Computed values

| Crystal | Space group | Case | Functional | Result |
|---|---|---|---|---|
| SmPd2Au3 | C2221 | (110) surface | RPBE | *CH3 adsorption energy ΔE from RPBE 0.65 eV; DFT (RPBE) adsorption energy for C* 3.92 eV; E_ads(C) − E_ads(CH3) (RPBE) 3.27 eV |
| GdNiSb2 | P4/nmm | (112) surface | RPBE | *CH3 adsorption energy ΔE from RPBE 0.30 eV; DFT (RPBE) adsorption energy for C* 3.37 eV |
| Pr2Ni3As2P2 | P-4m2 | (111) surface | RPBE | *CH3 adsorption energy ΔE from RPBE 0.84 eV; DFT (RPBE) adsorption energy for C* 3.12 eV; E_ads(C) − E_ads(CH3) (RPBE) 2.28 eV |